Simulation summary

## orthorhombic Ti₃Ir₂Si₃ (#63), neutral titanium vacancy (10-fold site), 48-atom host supercell
optB88-vdW results
density of states within about 0.4 eV of the Fermi level: 0.684 states/eV per atom